crystal	space group	theory	E_f [eV per atom]
Fe2RhCo intermetallic	Fm-3m	PBEsol	0.02
YSc3In2N6 (yttrium scandium indium nitride)	C2/m	PET-OMat-S (machine-learned potential)	-1.13